DFT results

Calculations on H2O(ads) → OH(ads) + H(ads) on Mo(110) at a Cl precoverage of 5.3 nm⁻² (lateral cell area: 1.12 nm²) with RPBE//rev-vdW-DF2 (remark: any barrier to entering the layer is left out) yield an apparent activation barrier, referenced to the gas-phase reactant of 0.81 eV.
With rev-vdW-DF2, we obtain for the reaction Ru(cod)(CO)3* → Ru(cod)(CO)2* + CO* on Ru(0001) precovered with 7.5 CO per nm² (1.59 nm² cell, cod: 1,5-cyclooctadiene) (remark: this method missed its lab check on clean surfaces' barriers) an apparent activation barrier, referenced to the gas-phase reactant of -3.49 eV.